DFT results

* half-Heusler ErNiSb, -0.75% (001) biaxial strain: PBEsol computed VBM–CBM gap 0.00 eV
* TiAl3 [Cmmm]: r²SCAN computed VBM–CBM gap 0.00 eV [observed: TiAl3 (phase not stated): band gap = 0 eV (metallic, no gap)]
* Zr2TiGeO8 [Cm], +3% (100) biaxial strain: PBE0 computed VBM–CBM gap 5.32 eV
* Ga2S2Se [P-3m1], at 2 GPa: LDA computed VBM–CBM gap 0.00 eV